- GaAs, Cl_As, charge state +1, total spin 1/2, approximate point group C3v: HSE06 hybrid DFT (remark: this charge is never the stable one) total arsenic spin population 0.29 electrons, total chlorine spin population 0.08 electrons, total gallium spin population 0.63 electrons
- a-InGaO (In:Ga = 1:5), O atom (neighbours Ga at 1.81 Å (which has 3 O), Ga at 1.89 Å (4 O), In at 2.12 Å (6 O); 3.2 Å from the defect) at an O vacancy (charge +1; the missing O was bonded to 3 Ga; nearest metals Ga at 1.8 Å, Ga at 2.2 Å, Ga at 2.4 Å, Ga at 3.4 Å and Ga at 3.5 Å): HSE06 on r2SCAN geometries (remark: a learned potential made the glass; this form is never the stable one in HSE06) atomic s spin population ρ_s in the PAW sphere 0.006 electrons, n_p↑ − n_p↓ within the atomic PAW sphere 0.071 electrons
- intermediate in the aqueous cleavage of the Si-N bond of Si(OH)3-NHSiH3 (a cluster model of silicon nitride) by HF with acetic acid, 3 further explicit waters, etchant at 1 mol/L, its parts already together, associative path; at this point: adduct: ωB97M-V/SMD//B3LYP-D4 bond order (Wiberg) of the Si–N linkage to the departing fragment 0.42, IAO net charge q(Si) of the central atom 1.89 e, leaving N atom charge (IAO) -0.95 e, Si–F Wiberg index for the newly created bond 0.50
- a 3-atom Pt cluster on bare monoclinic HfO2(-111), lowest form found, unreacted with the surface: rev-vdW-DF2 (remark: the same calculation in r2SCAN+rVV10 missed its lab check; the program warned about an electronic state) binding energy per atom relative to free atoms (positive = bound) 4.11 eV
- Σ5 (210)[001] symmetric tilt grain boundary of Cu3Au-type Al3Sc with substitutional Mo on Al sites, 0.89 solute atoms/nm²: r2SCAN + Landauer transport (remark: this method missed its lab check on pure metals' clean boundaries; may not be converged) RA_doped − RA_clean 0.57 fΩ m², resistance–area product (RA) 2.11 fΩ m², mean electron reflectivity 54.8 %, Landauer conductance per unit cross-sectional area 0.2602 ×10¹⁵ S/m²
- gas-phase reaction GeH3(NEtMe) → GeH4 + MeN=CHMe: r2SCAN-D4//PBE0-D3(BJ) (remark: not checked against measurements) H_TS − H_reactants at 298 K, single step 286.1 kJ mol⁻¹
- CH2CCH adsorbed on the Mo(321) surface: rev-vdW-DF2 closest C(ads)–Mo(surf) contact 2.23 Å, C–H bond distance in the adsorbate 1.10 Å, max. C-C bond length (adsorbate) 1.47 Å
- bare TiN(100), reaction [C2H5O]* + HfCl4 → Cl* + [C2H5O]HfCl3 at a full inhibitor layer of ethanol (bound by EtOH → C2H5O* + ½ H2; 6.7 per nm²), 1.78 nm² cell: r2SCAN+rVV10 (remark: not checked against measurements) reaction energy between isolated reactants and isolated products 0.19 eV
- InGaZnO4 quenched into the amorphous state at 270 K ps⁻¹, 10 O atoms (those within 4 Å of the defect) at interstitial H (charge -1; as H on metal; nearest metals Zn at 1.6 Å, Ga at 2.4 Å, Ga at 2.6 Å, Zn at 3.3 Å and Zn at 3.4 Å): r2SCAN meta-GGA (remark: not checked against measurements; a learned potential made the glass; usually not the lowest form at this charge; includes a lasting rearrangement of the glass; without the cell's charged background, about 0.2 eV higher per unit of positive charge) mean O 1s binding energy shift in the initial-state approximation, relative to the same atoms without the defect -0.08 eV
- Ge(110) slab with H atoms on the remaining surface sites, band of the bend of GeH bonded to three Ge (6 modes per cell) at the reacting site after the step H2S(g) → SH* + H* (at two bonded surface atoms (bare Ge and bare Ge)), cell area 1.4 nm²: r2SCAN+rVV10 (remark: the product may have lower forms) ω_harm (intensity-weighted mean) 565 cm^-1, harmonic freq. (deuterated, H → D) 403 cm^-1
- oxidation by aqueous H2O2 of the Si–Si bond in silicon modeled as a Si(OH)3–SiH3 cluster, 1 further explicit water, etchant at 1 mol/L, an alternative to the lowest path found, one-step oxidation: PBE0-D3(BJ)/SMD//B3LYP-D4 (remark: this method missed its lab check) ΔG‡(25 °C, largest rise from reactants or any earlier minimum) 116.8 kJ mol⁻¹
- surface reaction cyclo[CH2CH2CHCHCH](ads) → CpH(ads) + H(ads) on Ru(10-11): harmonic transition-state theory on r2SCAN+rVV10//rev-vdW-DF2 (remark: the same calculation in rev-vdW-DF2 missed its lab check on barriers) log₁₀ of the forward rate constant k_f (s⁻¹) at 200 °C 12.6, log₁₀ of the forward rate constant k_f (s⁻¹) at 300 °C 12.8, log₁₀ of the forward rate constant k_f (s⁻¹) at 400 °C 12.9, log10 of the reverse rate constant in s⁻¹ at 300 °C, per site at unit coverages 5.2